## alpha-quartz GeO2, point defect P_Ge, C2 geometry, q = +1
r2SCAN results
⟨d(P–O)⟩ over 4 O neighbors of the defect P: 1.542 angstrom
net μ_spin: 0 μB